Q: What does r²SCAN give for zinc-blende aluminum nitride?
A: The average Bader volume of Al is 3.8 Å^3 and the average Bader volume of N is 17.1 Å^3.

Q: What does r2SCAN+rVV10 give for BaSe₄SiSr [#11]?
A: The average Bader volume of Ba is 26.4 Å^3, the average Bader volume of Sr is 20.8 Å^3, the average Bader volume of Si is 8.0 Å^3 and the average Bader volume of Se is 36.6 Å^3.

Q: What does r²SCAN give for Cs₂Ni₃S₄ [#69]?
A: The hole eff. mass (a direction) is 2.0 m₀ and the hole effective mass along the b axis is 2.1 m₀.

Q: What does r2SCAN+rVV10 give for ordered La₂Se₀.₅S₂.₅ [#71]?
A: The shear modulus G is 26.5 GPa, the modulus of elasticity in tension is 70.1 GPa, the Poisson's coefficient ν is 0.32, the ρ is 4.59 g/cm3, the bulk modulus (K) is 65.7 GPa and the elastic anisotropy (universal index) is 0.88.

Q: What does r2SCAN+rVV10 give for C13H14MnNO3 [C2]?
A: The ΔEf is -0.22 eV per atom.

Task: estimate the r²SCAN result for AgInS₄Zn₂ [#121].
Answer: valence-band separation Ev1 − Ev2 0.00 eV

Q: What does r²SCAN give for Mg2GaAs [R-3m]?
A: The Ga 4s PDOS per atom integrated over occupied states is 1.2, the centre of gravity of the occupied Ga 4s states with respect to the Fermi energy is -6.14 eV, the Ga 4p PDOS per atom integrated over occupied states is 2.5, the centre of gravity of the occupied Ga 4p states with respect to the Fermi energy is -2.57 eV, the As 4s PDOS per atom integrated over occupied states is 1.8 and the centre of gravity of the occupied As 4s states with respect to the Fermi energy is -11.62 eV.

Task: estimate the r²SCAN result for HfNTi₂Zn [#123].
Answer: average QTAIM charge of Hf 1.30 e, average QTAIM charge of Ti 1.15 e, average QTAIM charge of Zn -1.48 e and average QTAIM charge of N -2.12 e

Q: What does r²SCAN give for BaNb₁₀O₁₉Si [#173]?
A: The electric field gradient Vzz at Ba is 0.87 ×10²¹ V/m², the ηQ(Ba) is 0.02, the absolute value of eQV_zz/h at the barium nucleus is 4.99 MHz, the maximum barium nuclear quadrupole resonance (NQR) frequency is 2.49 MHz, the electric field gradient Vzz at Si is 2.27 ×10²¹ V/m² and the ηQ(Si) is 0.00.

Q: What does r²SCAN give for AuCu₂Ni₂Zn₂ [#12]?
A: The absolute value of eQV_zz/h at the copper nucleus is 9.16 MHz, the maximum copper nuclear quadrupole resonance (NQR) frequency is 4.80 MHz, the electric field gradient Vzz at Zn is 1.78 ×10²¹ V/m², the ηQ(Zn) is 0.21, the absolute value of eQV_zz/h at the zinc nucleus is 5.25 MHz and the maximum zinc nuclear quadrupole resonance (NQR) frequency is 1.56 MHz.

Q: What does r²SCAN give for Mg₆ScY [#123]?
A: The Y 4d PDOS per atom integrated over occupied states is 3.0, the centre of gravity of the occupied Y 4d states with respect to the Fermi energy is -1.01 eV, the Sc 3d PDOS per atom integrated over occupied states is 2.3 and the centre of gravity of the occupied Sc 3d states with respect to the Fermi energy is -0.79 eV.

Task: estimate the r2SCAN+rVV10 result for C₇H₃BrFNO₃ [#4].
Answer: C11 18.7 GPa, C12 15.4 GPa, C13 16.3 GPa, C22 28.6 GPa, C23 8.3 GPa and C33 26.5 GPa

Task: estimate the r²SCAN result for AuBaMgZn₂ [#44].
Answer: bulk modulus B 48 GPa

Q: What does r2SCAN+rVV10 give for Mo₂RuTe₄ [#1]?
A: The E_above_hull is 34 meV per atom, the E_coh per atom is 4.43 eV per atom, the ρ is 7.55 g/cm3 and the SOC-corrected formation energy is -0.316 eV per atom.

Task: estimate the r2SCAN+rVV10 shifted to the HSE06 gap result for BiCaCuSe₃ [#11].
Answer: n(0) 3.06, ε∞ 9.37, refractive index at 589 nm 3.54, optical anisotropy Δn in the long-wavelength limit 0.080, birefringence at a wavelength of 589 nm 0.222 and absorption threshold for vertical transitions at α = 1 μm⁻¹ 2.25 eV

Q: What does r²SCAN give for In₅RhTb [#123]?
A: The shear modulus G is 40.0 GPa, the modulus of elasticity in tension is 103 GPa, the Poisson's coefficient ν is 0.29, the ρ is 8.71 g/cm3, the bulk modulus (K) is 80.0 GPa and the elastic anisotropy (universal index) is 0.08.

Task: estimate the r2SCAN shifted to the HSE06 gap with spin–orbit coupling result for LaOI (lanthanum oxyiodide) [#129].
Answer: absorption threshold for vertical transitions at α = 1 μm⁻¹ 4.67 eV, calculated absorption onset relative to the band gap 0.39 eV, absorption threshold for vertical transitions at α = 10 μm⁻¹ 5.19 eV, direct-transition absorption coefficient α(589 nm) 0.00 per μm and ideal solar cell efficiency for a 0.5 μm thick absorber with direct absorption only 0.0 %

Task: estimate the HSE06 result for GaLuO₆Zn₃ [#160].
Answer: calculated VBM–CBM gap 3.29 eV

Task: estimate the r²SCAN result for Au₄Zn₅ [#12].
Answer: worst-axis ρ0λ 10.4 ×10⁻¹⁶ Ω m²

Task: estimate the r²SCAN result for O₄PdSb₂ [#130].
Answer: plasma frequency ωp 0.88 eV, vF,rms 1.96 ×10⁵ m/s, bulk resistivity × electron mean free path 135 ×10⁻¹⁶ Ω m², ωp,min 0.78 eV, maximum plasma frequency 1.05 eV and resistivity scaling figure of merit ρλ for the best axis 91.3 ×10⁻¹⁶ Ω m²

Q: What does r2SCAN shifted to the HSE06 gap give for diamond-cubic Ge [Fd-3m]?
A: The n(0) is 3.91, the ε∞ is 15.3, the refractive index at 589 nm is 5.17, the absorption threshold for vertical transitions at α = 1 μm⁻¹ is 0.87 eV, the calculated absorption onset relative to the band gap is 0.10 eV and the absorption threshold for vertical transitions at α = 10 μm⁻¹ is 2.01 eV.
Measurements on it find a refractive index of 4 (rounded) and an electronic permittivity of 16.2 (300 K).

Q: What does r2SCAN+U give for Br₄Cs₂F₂U [#12]?
A: The me* (DOS) is 24 m₀, the effective conduction band density of states (300 K) is 3e+21 per cm³, the energy of the next same-spin conduction band above the lowest conduction band is 0.00 eV, the spin splitting between the conduction band edges is 0.64 eV, the hole effective mass is 6.8 m₀ and the hole density-of-states effective mass is 3.2 m₀.

Q: What does HSE06 give for Li2CdCl4 [Imma]?
A: The calculated VBM–CBM gap is 5.14 eV.

Q: What does r²SCAN give for Ti3Mo2Pt [P4/mmm]?
A: The lightness in the CIE L*a*b* color space is 81, the CIELAB red-green coordinate a* is 1, the colour coordinate b* is 8 and the C*ab is 8.